Computed values

| Compound | Space group | System | Theory | Valence band maximum below the vacuum level [eV] |
|---|---|---|---|---|
| Tl2ZnF4 | I4/mmm | (001) surface, 20.7 Å film | HISS | 7.17 |